Computed values

Q: What does r2SCAN meta-GGA give for As1 Ba1 Be1 H1 [P3m1, No. 156]?
A: The bulk modulus is 57 GPa.

Task: estimate the SevenNet-0 (machine-learned potential) result for neutral C in an interstitial position in Al2 Mo3 Ti3 [R32, No. 155] (32-atom supercell, referenced to the pure elements).
Answer: formation energy 0.28 eV

Task: estimate the vdW-DF-C09 result for a Ca2 Hf1 Ir3(10-10) slab [P6_3/mmc, No. 194] (t_film = 9.8 Å).
Answer: work function 2.62 eV

Task: estimate the r2SCAN meta-GGA result for a neutral Ge-on-Si antisite (next to 3 Ge and 1 Si) in SiGe [P21/m] (48-atom cell, Ge-rich).
Answer: formation energy 0.01 eV

Task: estimate the HSE06+D3 result for Cl3 Li1 Zn1 [C2/m, No. 12].
Answer: lattice constant a 12.61 Å, lattice constant b 3.653 Å, lattice constant c 10.06 Å, density 2.565 g/cm³, mean distance to the nearest neighbour 2.305 Å and β of the conventional cell 93.40 °

Task: estimate the DFT (PBEsol) result for a CaBe2Ge2-type ThCo2P2(100) slab (t_film = 8.0 Å).
Answer: work function 3.87 eV

Q: What does MACE-MPA-0 (machine-learned potential) give for a substitutional Zn impurity at the Pt site in P1 Pd3 Pt1 [C2/m, No. 12] (1 out of 6)?
A: The substitution energy is -0.18 eV.

Q: What does DFT (PBEsol) give for a substitutional As impurity at the N site in Al2 N1 P1 [Pmc2_1, No. 26] (1 out of 16)?
A: The calculated widest gap near the Fermi level is 0.563 eV and the calculated gap between filled and empty levels is 0.563 eV.

Q: What does HSE06 hybrid DFT give for a substitutional Ta impurity at the Nb site in Nb1 O1 Sc3 [R-3m, No. 166] (1 out of 7)?
A: The substitution energy is 0.34 eV.

Q: What does r2SCAN meta-GGA give for Al1 Ba6 In2 Sn3 [Cm, No. 8]?
A: The density is 4.317 g/cm³, the mean distance to the nearest neighbour is 3.135 Å, the lattice constant a is 8.246 Å, the lattice constant b is 14.27 Å, the lattice constant c is 9.796 Å and the β of the conventional cell is 106.5 °.

Q: What does DFT (PBEsol) give for a Fe3 Ga2(10-11) slab [R-3m, No. 166] (t_film = 6.7 Å)?
A: The work function is 4.33 eV.

Task: estimate the MS0 result for neutral H in an interstitial position in As2 Ga3 In1 P2 [P-4m2, No. 115] (32-atom supercell, referenced to the pure elements) (remark: doubtful: it includes the strain energy of another functional's geometry).
Answer: formation energy 1.75 eV

Task: estimate the HISS result for a Ba2 Bi1 Ca1 O6(11-20) slab [R-3, No. 148] (t_film = 12.3 Å).
Answer: work function 6.92 eV

Task: estimate the DFT (PBEsol) result for a substitutional N impurity at the O site (next to 1 B and 1 P) in B1 Ba1 O5 P1 [P3_121, No. 152] (1 out of 15).
Answer: net spin moment of the cell 1 μB and largest spin moment on one atom 0.369 μB

Task: estimate the HSE06 hybrid DFT result for Ge1 O2 [Pnma, No. 62].
Answer: calculated smallest direct gap 5.107 eV
As measured, Ge1 O2 (rutile, P42/mnm) has a band gap of 4.68 eV.

Q: What does rev-vdW-DF2 give for Ga1 Ge1 S3 [P-31m, No. 162]?
A: The median energy of the optical transitions is 4.583 eV.

Task: estimate the r2SCAN meta-GGA result for a substitutional Si impurity at the Ge site (9-fold site) in Co2 Cu1 Ge2 [P2/c, No. 13] (1 out of 12).
Answer: density of states within about 0.4 eV of the Fermi level 0.453 states/eV per atom, spin polarisation near the Fermi level -3.41 %, net spin moment of the cell 5.168 μB and largest spin moment on one atom 0.748 μB

Q: What does HSE06 hybrid DFT give for a substitutional Al impurity at the In site in Hf1 In1 Rh1 Ru1 [F-43m, No. 216] (1 out of 8)?
A: The substitution energy is -1.14 eV.

Q: What does r2SCAN meta-GGA give for Ga3 O9 Sc1 Y2 [P6_3, No. 173]?
A: The volume is 11.8 Å³ per atom.

Task: estimate the r2SCAN meta-GGA result for the (010) surface of SnS [P212121] (8.9 Å film).
Answer: ionization energy 4.95 eV
Experimentally, SnS (Pnma) has an ionisation energy of 4.71 eV (single crystal, 300 K, XPS).

Q: What does optB86b-vdW+SOC give for the (11-20) surface of U2AsN2 [P-3m1] (7.6 Å film) (remark: doubtful)?
A: The work function is 3.31 eV.

Q: What does r²SCANh give for Bi6 I1 S11 [P1, No. 1] (pair in the middle configuration) (remark: doubtful: it includes the strain energy of another functional's geometry)?
A: The interaction energy of the pair (negative for attraction) is -1.120 eV.

Q: What does HSE06 hybrid DFT give for Al1 Na1 P2 S6 [Fdd2, No. 43]?
A: The calculated widest gap near the Fermi level is 3.706 eV and the calculated gap between filled and empty levels is 3.706 eV.

Q: What does r2SCAN meta-GGA give for Ba3 Ir4 Sr1 [Pm, No. 6]?
A: The formation energy is -0.32 eV per atom.

Task: estimate the PET-OMAD-S (machine-learned potential) result for an As1 Sn1(10-10) slab [P6_3/mmc, No. 194] (t_film = 6.9 Å).
Answer: surface energy 0.47 J/m²

Task: estimate the r²SCAN+rVV10 result for a Ca1 La4 Zn5(101) slab [P4/mmm, No. 123] (t_film = 10.8 Å) (remark: doubtful).
Answer: density of states within about 0.2 eV of the Fermi level 0.921 states/eV per atom

Task: estimate the HSE06 hybrid DFT result for the (11-20) surface of Cd4ZnS4Se [R3m] (8.2 Å film).
Answer: ionization energy 6.55 eV

Q: What does HSE06 hybrid DFT give for a neutral Mg antisite on the vanadium site in Mg2 O3 V1 [C2/m, No. 12] (supercell of 48 atoms)?
A: The largest spin moment on one atom is 2.282 μB.

Task: estimate the DFT (PBEsol) result for a neutral As antisite on the P site (next to 4 Al) in Al3 As3 In2 P2 [Imm2, No. 44] (supercell of 30 atoms).
Answer: calculated widest gap near the Fermi level 1.007 eV and calculated gap between filled and empty levels 1.007 eV

Q: What does DFT-LDA give for a Cl3 K1(001) slab [P-1, No. 2] (t_film = 7.6 Å)?
A: The calculated smallest direct gap is 2.593 eV.

Q: What does r2SCAN meta-GGA give for a neutral vacant Zn site (site 3 of 3) in Cu6 In1 Zn6 [C2/m, No. 12] (26-atom supercell, referenced to the pure elements) (remark: doubtful)?
A: The formation energy is 0.97 eV.

Task: estimate the TM result for the neutral Hf self-interstitial in Ba1 Hf1 S3 [Cmcm, No. 63] (supercell of 30 atoms).
Answer: calculated widest gap near the Fermi level 0.826 eV and calculated gap between filled and empty levels 0.000 eV